crystal & symmetry & case & method & cleavage energy [J/m²] \\
\hline
rhombohedral GeSe & R3m & sheet, 3 layers & LDA & 1.0 \\
ordered GaTe$_{0.5}$Se$_{0.5}$ & R3m & 2D sheet, 1L & PBEsol+D3 & 0.4 \\